Calculated properties

amorphous Ga-Zn-O with Ga:Zn = 1:2, Zn atom (with a share of the trapped electrons; neighbours O at 1.94, 2.00 and 2.09 Å; nearest metal Ga at 2.40 Å; 4.02 Å from the defect) at interstitial H (charge -1; as a hydroxyl; nearest metals Zn at 2.2 Å, Zn at 2.4 Å, Zn at 2.5 Å, Zn at 2.6 Å and Zn at 2.7 Å) | HSE06 ΔSCF on r2SCAN geometries (remark: not checked against measurements; a learned potential made the glass; metals trap two of the electrons, and in HSE06 such forms are almost never as stable as charge +1; includes a lasting rearrangement of the glass; without the cell's charged background, about 0.2 eV higher per unit of positive charge) | Zn 2p XPS binding energy shift vs. the mean over Zn atoms in the defect-free film -0.53 eV